{"compound": "CaCdS2O8", "space_group": "Amm2", "method": "PBEsol+D3(BJ)", "atomic volume [Å³/atom]": 12.1}